Computed values

rhombohedral CdBeZn2S4 (R3m) was studied in r²SCAN, where its density equals 4.030 g/cm³, its mean distance to the nearest neighbour equals 2.268 Å, its lattice constant a equals 3.788 Å, its lattice constant c equals 37.83 Å and its mean distance from the Cd site to its 4 nearest neighbours equals 2.488 Å.

Within r²SCAN, Zr2TiSSe5 (Cm) is found to have a calculated smallest direct gap of 0.508 eV.

C (Fd-3m) (+3.38% shear strain between [001] and [110]) was studied in PET-OMAD-S (machine-learned potential), where its lowest optical phonon at the zone centre (negative if imaginary) equals 1235 cm⁻¹.

Within GFN1-xTB (tight binding), trigonal MoSi5Ge6 (P3m1) (remark: without LO-TO splitting) is found to have a highest zone-center phonon of 340 cm⁻¹.